Computed values

Crystal  Symmetry  System  Method  Remark  Total magnetic moment per atom [μ_B/atom]
Pd2Co  Cmcm, No. 63  spin spiral, turn angle 90°  WC  -  0.00
Pd3RuGe2Si2  P4mm, No. 99  -  PBEsol  -  0.06
RuTiSrBaO6  F-43m, No. 216  +1.5% uniaxial deformation along [111]  r2SCAN  -  0.20
CoN2  P21/c, No. 14  constrained to the IrN2 lattice  SCAN+rVV10  -  0.35
HfMnCu2S4  Fmm2, No. 42  -  AM05  -  0.00
FeMnCsO6  P-31c, No. 163  -  TPSS  not the ground state  0.42
MnMgSe2  P-4m2, No. 115  -  LDA (VWN)  -  1.25
Al3AgPtCo  I4/mmm, No. 139  constrained to the CoNiAgAl3 lattice  PBEsol  -  0.12
PdCo4Fe  P6/mmm, No. 191  -  r2SCAN  -  1.80
MnF3  C2/c, No. 15  spin spiral, turn angle 90°  PBEsol  -  0.00
MnS2  P63mc  -3.6% biaxial strain in the (0001) plane, other dimensions held  HSE06  -  1.00
CsMnSb  P4/nmm  -  SCAN  -  0.00
TiVCr2N4  Pmm2  at 4.5 GPa  SCAN  -  0.88
ReTiV2S8  Pmm2, No. 25  -  LDA  -  0.08
OsMnBaO6  P312, No. 149  under biaxial strain of -4.5% in the (0001) plane, other dimensions fixed  PBEsol  -  0.33
Cu8U3ScSi8  I4mm, No. 107  under biaxial strain of +4.5% in the (001) plane, other dimensions fixed  HSE06  -  0.33
Pt7Mn  I4/mmm, No. 139  uniaxial strain ∥ [001]: +2.25%, transverse dimensions constant  PBEsol  -  0.00
CoRuMo  P63/mmc, No. 194  constrained to the TaRuCo lattice  r2SCAN-L  -  0.00
FeV2  I4/mmm, No. 139  constrained to the V2Ru lattice  rMS-RPBEl  doubtful  0.06
Fe3Sn4  C2/m  at 4.5 GPa  PBEsol  -  0.00
Hf2Mn3Ru  R-3m  -  r2SCAN  -  1.11
Ir3UB2  P6/mmm, No. 191  +1% uniaxial deformation along [0001]  OFR2  -  0.33
Pt4CoAl5  P4/mmm  -  r2SCAN  -  0.08
AlTi3Mn2S8  R-3m, No. 166  -  r2SCAN  -  0.50
PtCr2WC  P4/mmm, No. 123  (001) biaxial strain, ε = -0.5%  PBEsol+SOC  -  0.00
Co4SrBaO8  P-31m, No. 162  constrained to the BaSrFe4O8 lattice  PBEsol  -  0.53
Mn2TaHf  Fm-3m, No. 225  -  r2SCAN  -  0.13
Cu2Ni9Fe  P4/mmm, No. 123  -  r2SCAN+rVV10  -  0.72
Cu3Mn2  I4/mmm, No. 139  -  PBEsol  not the ground state  1.47
Co3Fe2Mn2  R3m, No. 160  -  PBEsol  -  1.20
IrFeCaGe2  I-4m2, No. 119  -  BLYP  -  0.18
FeMnGe2  P4/mmm, No. 123  -  PBEsol+SOC  -  0.17